DFT results

r²SCAN predicts that Co5 Ni4 Rh1 in #1 has a Co 3d partial density of states at the Fermi level per eV per Co atom of 0.90, a Ni 3d partial density of states at the Fermi level per eV per Ni atom of 0.81 and a Rh 4d partial density of states at the Fermi level per eV per Rh atom of 0.59.

r²SCAN gives Y2VRu3 in Cmmm an Y 4d partial density of states at the Fermi level per eV per Y atom of 0.17, a V 3d partial density of states at the Fermi level per eV per V atom of 0.32 and a Ru 4d partial density of states at the Fermi level per eV per Ru atom of 0.28.

r²SCAN predicts that Ni1 P2 Sr1 Ti1 in #119 has a Sr 4d partial density of states at the Fermi level per eV per Sr atom of 0.031, a Ti 3d partial density of states at the Fermi level per eV per Ti atom of 0.19, a Ni 3d partial density of states at the Fermi level per eV per Ni atom of 0.19 and a P 3p partial density of states at the Fermi level per eV per P atom of 0.026.

r²SCAN gives Gd2 Ni12 P7 in #174 a Gd 5d partial density of states at the Fermi level per eV per Gd atom of 0.40, a Gd 4f partial density of states at the Fermi level per eV per Gd atom of 0.027, a Ni 3d partial density of states at the Fermi level per eV per Ni atom of 0.54 and a P 3p partial density of states at the Fermi level per eV per P atom of 0.27.